Task: estimate the ωB97M-V//r²SCAN+rVV10 result for tetrakis(dimethylamido)titanium adsorbed on a full inhibitor layer of acetic acid (bound by AcOH + OH* → C2H3O2* + H2O; 3.4 per nm²) on non-crystalline SiO$_2$ with 4.1 surface OH groups per square nanometer (slab cell with a surface area of 1.45 nm²) (remark: not checked against measurements; one patch of a glass that a learned potential made; the slab has a lower form).
Answer: E$_{ads}$ of the molecule (negative = bound) -0.82 eV

Q: What does ωB97M-V//r²SCAN+rVV10 give for bis(ethylcyclopentadienyl)ruthenium adsorbed on a full inhibitor layer of benzotriazole (bound by benzotriazole + NH2* → C6H4N3* + NH3; 3.4 per nm²), less one molecule per cell, on a-Si$_3$N$_4$ slab terminated by NH$_2$ (4.3 nm⁻²) and NH (4.3 nm⁻²) (slab cell with a surface area of 1.16 nm²) (remark: not checked against measurements; one patch of a glass that a learned potential made; the slab has a lower form)?
A: The E$_{ads}$ of the molecule (negative = bound) is -1.34 eV.

Q: What does r²SCAN+rVV10 give for bis(ethylcyclopentadienyl)ruthenium adsorbed on a full inhibitor layer of butanethiol (bound by BuSH + OH* → C4H9S* + H2O; 3.3 per nm²) on amorphous HfO2 with 6.7 OH per nm² (1.19 nm² cell) (remark: not checked against measurements; one patch of a glass that a learned potential made)?
A: The E$_{ads}$ of the molecule (negative = bound) is -0.81 eV.

Q: What does r²SCAN+rVV10 give for tris(dimethylamino)silane adsorbed on a full inhibitor layer of aniline (bound by aniline → C6H6N* + ½ H2; 2.0 per nm²) on clean tungsten (110) surface (slab cell with a surface area of 1.48 nm²) (remark: not checked against measurements; its electronic state is in doubt)?
A: The E$_{ads}$ of the molecule (negative = bound) is -0.98 eV.

Q: What does rev-vdW-DF2//r²SCAN+rVV10 give for bis(acetylacetonato)dioxomolybdenum adsorbed on clean molybdenum (110) surface (slab cell with a surface area of 1.54 nm²) (remark: this method missed its lab check on desorption; the adsorbed molecule has a nearly broken bond)?
A: The E$_{ads}$ of the molecule (negative = bound) is -5.73 eV.

Task: estimate the r²SCAN+rVV10 result for butanoic acid adsorbed on clean ruthenium (0001) surface (slab cell with a surface area of 1.01 nm²).
Answer: E$_{ads}$ of the molecule (negative = bound) -1.27 eV

Q: What does rev-vdW-DF2//r²SCAN+rVV10 give for isopropanol adsorbed on amorphous Al2O3 with 7.2 OH per nm² (1.11 nm² cell) (remark: not checked against measurements; one patch of a glass that a learned potential made; the slab has a lower form)?
A: The E$_{ads}$ of the molecule (negative = bound) is -1.11 eV.

Q: What does optB88-vdW//r²SCAN+rVV10 give for bis(ethylbenzene)molybdenum adsorbed on a full inhibitor layer of butylphosphonic acid (bound by BuPO3H2 → PC4H10O3* + ½ H2; 5.6 per nm²) on bare TiN(100) (1.78 nm² cell) (remark: not checked against measurements)?
A: The E$_{ads}$ of the molecule (negative = bound) is -0.73 eV.

Task: estimate the r²SCAN+rVV10 result for HfCl4 adsorbed on a full inhibitor layer of CF3COOH (bound by CF3COOH → C2O2F3* + ½ H2; 6.1 per nm²), less one molecule per cell, on clean copper (111) surface (slab cell with a surface area of 1.48 nm²) (remark: not checked against measurements; it binds more strongly between the inhibitors).
Answer: E$_{ads}$ of the molecule (negative = bound) -0.70 eV